Simulation summary

According to r²SCAN, the (11-20) HfTiAsP surface (P-3m1, No. 164) (slab thickness = 9.0 Å) has a WF of 4.11 eV.
At the r²SCAN+D3(BJ)-ATM+SOC level, the (010) La6GeTe3S2 surface (C2/m, No. 12) (slab thickness = 6.4 Å) shows a WF of 2.45 eV.
According to r²SCAN, the (100) surface of NiAgCu2 (I4/mmm) (5.6 Å film) (remark: doubtful) has a WF of 4.59 eV.
At the GGA-PBEsol level, a (001) film of Ba3Ag2Sn2 (about 8 Å thick (on the ordered crystal's own axes)) shows a WF of 2.73 eV.
According to HSE, the (110) CaLa2Zn surface (P4mm, No. 99) (slab thickness = 12.9 Å) has a WF of 2.84 eV.
At the r²SCAN level, a (0001) film of Au2Ag3 (about 12 Å thick ({111} on the underlying cubic axes), with Cu for the outermost Ag) (remark: doubtful) shows a WF of 4.51 eV.
According to GGA-PBEsol, the (001) Ti2TaGe6 surface (C222, No. 21) (slab thickness = 13.5 Å) has a WF of 4.13 eV.
According to GGA-PBEsol, the (110) MnIrCoAl surface (F-43m, No. 216) (slab thickness = 4.1 Å) has a WF of 4.84 eV.
At the r²SCAN+SOC level, the (100) surface of HgSn3SbAs (P21/m) (8.7 Å film) shows a WF of 4.22 eV.
According to HSEsol, the (110) surface of Zr4Ru (I4/m) (11.0 Å film) has a WF of 3.65 eV.
According to GGA-PBEsol, the (110) Mg4MnPd5 surface (P4/mmm, No. 123) (slab thickness = 4.3 Å) (remark: not the ground state) has a WF of 4.04 eV.
At the r²SCAN level, the (101) Ti3Fe2Al surface (P4/mmm, No. 123) (slab thickness = 8.3 Å) shows a WF of 3.75 eV.
According to optB88-vdW, the (100) CoPdP surface (P4/nmm, No. 129) (slab thickness = 3.6 Å) (remark: doubtful) has a WF of 4.77 eV.
At the WC level, the (010) WVO4 surface (Pbcn, No. 60) (slab thickness = 11.0 Å) (remark: not the ground state) shows a WF of 4.89 eV.
According to BEEF-vdW, the (001) TiTaSb surface (I4/mmm, No. 139) (slab thickness = 21.4 Å) has a WF of 3.75 eV.
According to GGA-PBEsol, the (100) ScNbPt2Sn2 surface (Pmn2_1, No. 31) (slab thickness = 6.6 Å) has a WF of 4.26 eV.